## Y2NiRu (space group Fm-3m)
r2SCAN results
energy of formation: -0.34 eV/atom

## cubic Ca2PdPt (space group Fm-3m)
PBE results
energy of formation: -0.78 eV/atom

## trigonal Rb2CaHf11N16 (space group P-3m1)
r2SCAN results
energy of formation: -1.72 eV/atom

## Ba3PH3 (space group R-3c)
r2SCAN results
energy of formation: -0.74 eV/atom

## cubic LiSe (space group Fm-3m)
PBE results
energy of formation: -0.60 eV/atom

## monoclinic potassium zinc pyrophosphate (space group C2)
r2SCAN results
energy of formation: -2.30 eV/atom

## Li5O2(OH) (space group P21)
r2SCAN results
energy of formation: -1.83 eV/atom

## rhombohedral bismuth orthoborate (space group R-3c)
r2SCAN results
energy of formation: -1.97 eV/atom

## Mg2Hf2Pd (space group I4/mmm)
PBEsol results
energy of formation: -0.15 eV/atom

## tetragonal Pa3Al (space group I4/mmm)
r2SCAN+rVV10 results
energy of formation: -0.12 eV/atom

## trigonal copper(II) selenide (space group P-3m1)
PBE results
energy of formation: -0.09 eV/atom
observed: CuSe (P63/mmc): formation enthalpy = -39.5 kJ/mol (298 K)

## vacancy-ordered double perovskite Rb2PdCl6 (space group Fm-3m)
HSE06 results
energy of formation: -1.27 eV/atom